Simulation summary

| Crystal | Symmetry | Case | Functional | Result |
|---|---|---|---|---|
| Li$_{2}$ZnSi$_{2}$O$_{6}$ | P2 | - | MACE-MPA-0 (machine-learned potential) | cell volume per atom 13.0 A^3/atom |
| K$_{2}$PdCl$_{6}$ | Fm$\bar{3}$m | Se dopant on a Cl site (Se$_{Cl}$), 1 of 24 replaced | HSEsol | calculated occupied-unoccupied gap 0.201 eV |
| SnPtS4 | P2/m | - | rev-vdW-DF2 | lowest optical-branch frequency at the BZ center (negative for an imaginary mode) 100.9 cm^-1 |
| Cu4SnN4 | P-43m | C substituting for N, 1 in 16 | PBE | substitution energy 1.08 eV |